Simulation summary

With SCAN+rVV10, we obtain for FeGa2Te4 in P-42m (remark: not the ground state) a density of states within about 0.2 eV of the Fermi energy of 0.051 states/eV per atom, a spin polarization around the Fermi energy of 50.78 % and a largest on-site spin moment of 3.313 μ_B. Calculations on Pb2SnGeP4 in I-4 (on the lattice of Cd2SnGeP4) with DFT-PBEsol yield a density of states within about 0.2 eV of the Fermi energy of 0.401 states/eV per atom. Calculations on tetragonal Zr$_{2}$CuAs$_{4}$ in P$\bar{4}$m2 (+0.75% biaxial strain in the (001) plane) with r2SCAN+SOC yield a density of states within about 0.2 eV of the Fermi energy of 0.216 states/eV per atom, a strain-induced change in total energy of 0.961 meV/atom and an average in-plane normal stress (+ tensile, − compressive) of 1.246 GPa. Calculations on Ti2MoAlN2 in Imm2 with vdW-DF-cx yield a density of states within about 0.2 eV of the Fermi energy of 0.655 states/eV per atom. Calculations on rhombohedral CuGeBiTe in R3m with DFT-PBEsol yield a density of states within about 0.2 eV of the Fermi energy of 0.182 states/eV per atom, a Fermi velocity averaged over the Fermi surface of 5.585 10⁵ m/s, a G$_{H}$ of 18.73 GPa, a VRH-averaged elastic modulus E of 50.29 GPa, a second-order elastic constant C$_{11}$ of 84.84 GPa and a second-order elastic constant C$_{12}$ of 46.37 GPa. With rev-vdW-DF2, we obtain for Nb2TiMo in Cmm2 a density of states within about 0.2 eV of the Fermi energy of 1.295 states/eV per atom and a Fermi velocity averaged over the Fermi surface of 3.448 10⁵ m/s. With rVV10, we obtain for SrCu2Sn2 in C2/m a density of states within about 0.2 eV of the Fermi energy of 0.412 states/eV per atom. Calculations on tetragonal Cu$_{2}$GaAl$_{3}$ in P$\bar{4}$m2 with GAM yield a density of states within about 0.2 eV of the Fermi energy of 0.284 states/eV per atom. With r2SCAN+SOC, we obtain for tetragonal TaGaAs in P4/nmm a density of states within about 0.2 eV of the Fermi energy of 0.351 states/eV per atom. Calculations on tetragonal Sc$_{2}$HfPd in P4/mmm with optB88-vdW yield a density of states within about 0.2 eV of the Fermi energy of 1.128 states/eV per atom and a Fermi velocity averaged over the Fermi surface of 3.086 10⁵ m/s. With MS-B86bl, we obtain for tetragonal Cu$_{2}$IrHg in P4/mmm a density of states within about 0.2 eV of the Fermi energy of 0.562 states/eV per atom and a Fermi velocity averaged over the Fermi surface of 4.508 10⁵ m/s. With DFT (LDA), we obtain for orthorhombic IrAl$_{3}$ in Cmcm a density of states within about 0.2 eV of the Fermi energy of 0.220 states/eV per atom. With DFT (LDA), we obtain for tetragonal AlAg$_{2}$ in I4/mmm a density of states within about 0.2 eV of the Fermi energy of 0.242 states/eV per atom and a Fermi velocity averaged over the Fermi surface of 11.54 10⁵ m/s. Calculations on tetragonal TiVGe in I4/mmm with DFT (LDA) yield a density of states within about 0.2 eV of the Fermi energy of 0.600 states/eV per atom. Calculations on trigonal ZrTaSnS$_{6}$ in P3m1 (at 3 GPa) with DFT (LDA) yield a density of states within about 0.2 eV of the Fermi energy of 0.269 states/eV per atom. Calculations on tetragonal MoPt$_{4}$ in I4/m (+1% biaxial strain in the (001) plane, other dimensions held) with mBEEF yield a density of states within about 0.2 eV of the Fermi energy of 0.899 states/eV per atom, a strain-induced change in total energy of 5.744 meV/atom and an average in-plane normal stress (+ tensile, − compressive) of 6.327 GPa. With rev-vdW-DF2, we obtain for Ti2TaNbRu4 in P4/mmm a density of states within about 0.2 eV of the Fermi energy of 1.026 states/eV per atom. With TPSS, we obtain for Y3PdMg2 in P4/mmm a density of states within about 0.2 eV of the Fermi energy of 0.892 states/eV per atom. Calculations on W3Ta in Pm-3n with DFT-HSE06 (remark: doubtful) yield a density of states within about 0.2 eV of the Fermi energy of 0.624 states/eV per atom. With r2SCAN+SOC, we obtain for hexagonal Hf$_{4}$InPtN$_{2}$ in P$\bar{6}$m2 a density of states within about 0.2 eV of the Fermi energy of 0.463 states/eV per atom. Calculations on cubic PtAg$_{3}$ in Pm$\bar{3}$m (+2% uniaxial strain along [001]) with vdW-DF2 yield a density of states within about 0.2 eV of the Fermi energy of 0.286 states/eV per atom, a Fermi velocity averaged over the Fermi surface of 9.822 10⁵ m/s, a strain-induced change in total energy of 1.322 meV/atom and a longitudinal stress in uniaxial tension (+) or compression (−) of 0.988 GPa. With DFT-HSE06, we obtain for trigonal SnGe in P$\bar{3}$m1 (+0.8% biaxial strain in the (0001) plane) a density of states within about 0.2 eV of the Fermi energy of 0.127 states/eV per atom. With DFT-r2SCAN, we obtain for rhombohedral AuBiTe$_{2}$ in R$\bar{3}$m a density of states within about 0.2 eV of the Fermi energy of 0.347 states/eV per atom and a Fermi velocity averaged over the Fermi surface of 8.290 10⁵ m/s. Calculations on HfRu2Si2 in I4/mmm (on the lattice of HfNi2Si2) with MS0 yield a density of states within about 0.2 eV of the Fermi energy of 0.569 states/eV per atom. With MS1, we obtain for cubic V$_{2}$MoCr in F$\bar{4}$3m (+1.5% biaxial strain in the (001) plane) a density of states within about 0.2 eV of the Fermi energy of 0.917 states/eV per atom, a Fermi velocity averaged over the Fermi surface of 4.695 10⁵ m/s, a strain-induced change in total energy of 7.709 meV/atom and an average in-plane normal stress (+ tensile, − compressive) of 5.963 GPa. Calculations on tetragonal Mg$_{2}$Hg$_{3}$O$_{5}$ in I4/mmm with DFT-r2SCAN yield a density of states within about 0.2 eV of the Fermi energy of 0.258 states/eV per atom. With LDA (VWN), we obtain for In4AsP3 in Pm-3m (+2% uniaxial strain along [110], other dimensions held) a density of states within about 0.2 eV of the Fermi energy of 0.597 states/eV per atom. Calculations on orthorhombic TbGeBi in Cmcm with HSEsol yield a density of states within about 0.2 eV of the Fermi energy of 0.306 states/eV per atom, a spin polarization around the Fermi energy of -1.21 % and a largest on-site spin moment of 6.072 μ_B. Calculations on monoclinic Ba$_{2}$LaZrO$_{6}$ in C2/m (-2.4% uniaxial strain along [010], other dimensions held) with optB88-vdW yield a density of states within about 0.2 eV of the Fermi energy of 1.012 states/eV per atom. Calculations on orthorhombic Mg$_{2}$NiGa$_{3}$ in Pmm2 with r2SCAN+rVV10 yield a density of states within about 0.2 eV of the Fermi energy of 0.323 states/eV per atom. Calculations on rhombohedral LaCo$_{2}$Al in R$\bar{3}$m with HSE12s yield a density of states within about 0.2 eV of the Fermi energy of 0.540 states/eV per atom, a spin polarization around the Fermi energy of -14.74 % and a largest on-site spin moment of 2.066 μ_B. Calculations on hexagonal MgSn$_{2}$ in P$\bar{6}$2m (on the lattice of MgIn2) with DFT-PBEsol (remark: doubtful) yield a density of states within about 0.2 eV of the Fermi energy of 0.459 states/eV per atom.